DFT results

Q: What does PET-MAD corrected by r2SCAN+rVV10 give for Cs3AgZnGaSb3 in P-6 (temperature: 800)?
A: The difference between the highest and lowest linear thermal expansion coefficients along the crystallographic axes over 300–800 K, from molecular dynamics with a DFT-corrected machine-learning potential is 31.0 ×10⁻⁶ K⁻¹.